First-principles data

| Crystal | Symmetry | System | Method | Remark | Result |
|---|---|---|---|---|---|
| an adatom of Mg on free-standing monolayer 2H-MoSe2 | - | - | rev-vdW-DF2 | - | ground-state charge for electron chemical potential at midgap 0.00 e |
| quartz (SiO2) | No. 154 | defect pair of a gallium substitutional on silicon and interstitial lithium, charge -1, spin 1/2, about C1 symmetry, nucleus: O with 1 Si at 1.58 Å, 1 Li at 1.82 Å and 1 Ga at 2.01 Å, 2.01 Å from the atom with the most spin | r²SCAN on HSE06 geometries | this charge is never the stable one; in a test radical the isotropic part was over 25% off the all-electron value | isotropic hyperfine interaction with the oxygen-17 nucleus -31.5 MHz; uniaxial hyperfine constant b of the oxygen-17 nucleus (A∥ = a + 2b) -1.34 MHz |
| OH(ads) → H(ads) + O(ads) on Ir(211) with 9.1 O atoms per nm² preadsorbed | - | slab cell with a surface area of 1.09 nm² | optB88-vdW//rev-vdW-DF2 | the same calculation in rev-vdW-DF2 missed its lab check on clean surfaces' barriers; the layer rearranges into a higher form than its reference, and a lower one may exist; the layer has a lower arrangement that the search missed; the search may have missed a lower arrangement of the layer | activation energy (Ea) relative to the adsorbed reactant state 1.35 eV |
| Ca-Ta co-doped m-ZrO2 (P21/c), 6.25 cat% Ca and 12.5 cat% Ta | - | 0 GPa, Zr26Ta4Ca2O64 quasirandom supercell, single configuration | PBEsol | - | average low-frequency dielectric constant at constant strain 21.2; minimum principal value of the static relative permittivity tensor at fixed strain 17.2; median principal value of the static relative permittivity tensor, constant strain 22.1; largest principal static εr at constant strain 24.4 |
| t-HfO2 | - | vanadium substitutional on hafnium, Δμi = 0 for all elements, relative to the elemental phases | r²SCAN with HSE06 band edges | not checked against measurements | formation energy for EF in the middle of the band gap 3.94 eV; energetically most favorable charge state, Fermi level halfway between VBM and CBM -1 e |
| SiH3CH3 on CoSi(100), Co/Si-terminated, precovered with EtCp at 1.9 nm⁻² | - | slab cell with a surface area of 1.56 nm² | rev-vdW-DF2 | this method missed its lab check on clean surfaces; it may split as it lands | chemisorption or physisorption energy (negative if bound) -1.16 eV |
| RhF6 adsorbed on the C2H5-precovered (4.0 nm⁻²), Al/Rh-terminated RhAl(110) surface | - | slab cell with a surface area of 1.01 nm² | r²SCAN+rVV10//rev-vdW-DF2 | the same calculation in rev-vdW-DF2 missed its lab check on clean surfaces; the layer rearranges into a higher form than its reference, and a lower one may exist; an adsorbed state may be short-lived; it may split as it lands | chemisorption or physisorption energy (negative if bound) -7.54 eV |
| polar orthorhombic HfO2 (Pca2₁) with N on 3.12% of anion sites, charge-compensated by vacancies on 1.56% of O sites | - | Hf32O61N2 supercell, -2% biaxial strain in the (001) film plane, monodomain, long axis in direction 1 and fluorite-referenced polarization in direction 3 | r²SCAN+rVV10 | - | e33^clamped-ion 0.64 C/m2; e33^int -1.18 C/m2; clamped-ion elastic modulus C33 476 GPa |
| monoclinic Ga2O3 | - | defect pair of a sulfur substitutional on oxygen and an oxygen vacancy defect, charge +1, spin 1/2, on the O site with 3 Ga at a mean 1.91 Å and the O site with 3 Ga at a mean 1.91 Å, about C1 symmetry, nucleus: Ga with 5 O at 1.90 to 2.05 Å, 3.43 Å from the atom with the most spin | HSE06 | this charge is never the stable one; the isotropic part lacks core polarization | ⁶⁹Ga A-tensor eigenvalue of least magnitude 194 MHz; ⁶⁹Ga A-tensor eigenvalue of intermediate magnitude 195 MHz; ⁶⁹Ga principal hyperfine coupling constant (largest in magnitude) 234 MHz |
| amorphous In-Ga oxide (In:Ga = 1:2) | - | In atom (bonded to 6 O; to 5 O without the defect; 2.85 Å from the defect) at an O vacancy (charge +2; the missing O was bonded to 3 In and 1 Ga; nearest metals In at 2.3 Å, In at 2.3 Å, Ga at 2.5 Å, In at 2.9 Å and Ga at 3.6 Å) | r2SCAN | not checked against measurements; a learned potential made the glass; includes a lasting rearrangement of the glass; without the cell's charged background, about 0.2 eV higher per unit of positive charge; with the core hole its sign may differ | ΔEB(In 1s, initial state) with respect to the pristine-film In average 0.23 eV; initial-state contribution to the In 1s binding energy shift, referenced to the same atom with no defect present 0.17 eV |
| sphalerite-type Zn0.67Mg0.33O with Ca occupying 4.17% of the cation sublattice | - | 0 GPa, Zn30Mg16Ca2O48 quasirandom supercell, single configuration | PBEsol | the same calculation in HSE06 missed its lab check | computed band gap (counting any defect levels) 1.49 eV |
| amorphous In-Zn oxide (In:Zn = 2:1) | - | O atom (bonded to 3 In and 1 Zn; 3.55 Å from the defect) at interstitial H (charge -1; as H on metal; nearest metals In at 1.9 Å, In at 2.0 Å, Zn at 2.9 Å, In at 3.1 Å and In at 3.1 Å) | LAK on r²SCAN geometries | such values missed their lab check; a learned potential made the glass; usually not the lowest form at this charge | ¹⁷O C_Q -1.65 MHz |
| amorphous indium-zinc oxide (5:1 In:Zn) | - | O atom (bonded to 3 In at 2.05 to 2.07 Å), defect-free, melt-quenched sample 6 | r2SCAN | such values missed their lab check; a learned potential made the glass | ¹⁷O C_Q 5.11 MHz; asymmetry parameter of the nuclear quadrupole interaction 0.29 |
| alpha-Al2O3 | No. 167 | defect pair of a calcium substitutional on aluminum and interstitial hydrogen, minimum-energy configuration at every charge state | DD-r²SCAN | not checked against measurements | relaxation volume in charge state 0 14.6 Å3; rate of change of formation energy with (001) in-plane biaxial tensile strain at charge 0 -434 meV/%; minimum ∂E_form/∂ε over orientations, uniaxial tension along [100] with lateral relaxation, charge state 0 -166 meV/%; dE_f/dε for uniaxial stress ∥ [100] (ε > 0 in tension, q = 0, max. over orientations) -131 meV/% |
| antipolar orthorhombic (Pbca) ZrO2 with uncompensated vacancies on 3.12% of the O sites | - | clamped to the polar phase's (111) plane at 0% biaxial strain, in its own lowest orientation, Zr32O62 cell | r²SCAN+rVV10 | - | effective coordination number (ECN) of Zr 6.6; average bond length of Zr 2.148 angstrom; effective coordination number (ECN) of O 3.4; average bond length of O 2.146 angstrom |
| diamond (C) | - | defect pair of nitrogen at a substitutional site and tin at a substitutional site, charge 0, spin 1/2, about Cs symmetry, nucleus: C with 3 C at 1.49 to 1.50 Å, with the most spin | r²SCAN on HSE06 geometries | in a test radical the isotropic part was over 25% off the all-electron value | isotropic ¹³C hyperfine coupling constant 211 MHz; ¹³C anisotropic hyperfine parameter b (A∥ = a + 2b) 68.9 MHz |